1. nitrogen vacancy with an added hydrogen atom near the interface of Si3N4 deposited on the polar faces of GaN, 6.0 Å deep in GaN, interface 2, N-face (000-1) GaN/Si3N4: DFT-HSE06 (remark: one site in one model; the passivant doesn't stay bonded at the defect) total spin moment in charge state +2 0.00 μ_B, IAO charge on the hydrogen atom (q = +2) -0.17 e
2. gas-phase dissociative electron attachment e⁻ + ScCl3(PMe3) → ScCl3⁻ + PMe3: ωB97M-V//ωB97X-D3(BJ) (remark: not checked against measurements) Eth (thermochemical, 0 K) -0.38 eV
3. (CH3)2NNH2(ads) → CH3N(CH2)NH2(ads) + H(ads) on Mo(110) at an O precoverage of 10.7 nm⁻², lateral cell area: 1.12 nm²: optB88-vdW//rev-vdW-DF2 (remark: the same calculation in rev-vdW-DF2 missed its lab check on clean surfaces' barriers; the layer has a lower arrangement that the search missed; the barrier may be too high, as the path starts above the reactants' lowest state; the layer rearranges into a higher form than its reference, and a lower one may exist; any barrier to entering the layer is left out) transition-state level on the energy profile, with the gas-phase reactant as zero -0.36 eV
4. atomic I adsorbed on Ru(0001) precovered with 5.9 C2H5 per nm², 1.02 nm² cell: rev-vdW-DF2 Bader net charge Q_ads -0.20 e, change in work function due to adsorption 0.22 eV, top harmonic vibrational frequency of the adsorbed species 127 1/cm
5. initially bare hexagonal La2O3(0001), after replacing 3.3 O per nm² by 2 F each, reaction O(surface) + 2 HF(g) → 2 F(surface) + H2O(g), 1.20 nm² cell: r2SCAN+rVV10 (remark: not checked against measurements; a rebuilt layer, which a real surface needn't reach) mean differential reaction energy over the range from zero to this coverage -3.17 eV, average reaction energy from 1.7 per nm² to this coverage -3.67 eV
6. O vacancy plus added NH near the interface between amorphous SiO2 and the amorphous InGaZnO4 beneath it, 0.3 angstroms inside the SiO2 (amorphous) from interface 1: DFT-HSE06 (remark: one site in one model; the passivant doesn't stay bonded at the defect; this method missed its lab check) Fermi contact coupling of 14N at the atom carrying the most spin, charge state +1 31.5 MHz
7. amorphous 1:2:1 indium-gallium-zinc oxide, In atom (bonded to 6 O at 2.07 to 2.38 Å), defect-free quenched configuration #6: DFT-r2SCAN (remark: such values missed their lab check, which had only other elements; a learned potential made the glass) quadrupole coupling constant C_Q of ¹¹⁵In -215 MHz, EFG tensor asymmetry 0.29
8. (2×2)-O_fcc/Ir(111) at θ_O = 0.25, surface Ir atom (bonded to 9 Ir, and to C of the adsorbate; 1.1 Å below the adsorbate-free surface's top heavy atom) beside intact adsorbed (1,3-cyclohexadiene)(methylcyclopentadienyl)iridium, adsorbed at a surface density of 0.98 × 10¹⁴ per cm²: PBEsol ΔSCF on r2SCAN+rVV10 geometries (remark: its lab check passed, but had no case like this; partly dissociated, with a bond stretched by over 18%; a bond of the surface opens) Ir 4f7/2 relative binding energy (substrate line set to zero) -0.39 eV
9. the reaction Rh(cod)* + O* → Rh(cyclo[CH2CH2CHCHCH2CHCHCH])* + OH* on Rh(100), cod: 1,5-cyclooctadiene: RPBE//rev-vdW-DF2 activation energy relative to the separately adsorbed reactants 1.21 eV
10. amorphous Si4O5N2 network, reaction Si-O + H2 → Si-H + H-O of one molecule with one Si-O bond, one representative site, d(Si–O) = 1.65 Å, ∠Si–O–Si = 139°, attacked Si bound to 2 O + 2 N, leaving O to 2 Si: r2SCAN on r2SCAN+rVV10 geometries (remark: the same calculation in r2SCAN+rVV10 missed its lab check on reaction energies; a learned potential made the glass) ΔrE relative to the infinitely separated molecule and glass, negative if exoergic 2.11 eV
11. 2H-AlN, lithium-for-aluminum substitution (LiAl), charge +1, spin 3/2, about C3v symmetry, nucleus: N with 3 Al at 1.87 Å and 1 Li at 2.01 Å, 3.28 Å from the atom with the most spin: DD-PBE0 on HSE06 geometries a_iso(¹⁴N) 4.96 MHz, ¹⁴N anisotropic hyperfine constant b (A∥ = a + 2b) 3.26 MHz, ¹⁴N NQCC 1.26 MHz, Voronoi spin population of the atom 0.239 electrons
12. Ga3AlP4 (P-43m), lead-for-aluminum substitution (PbAl), alloy with ordered site occupancies: DD-RSH-CAM (remark: this method missed its lab check) highest stable defect charge state 1 e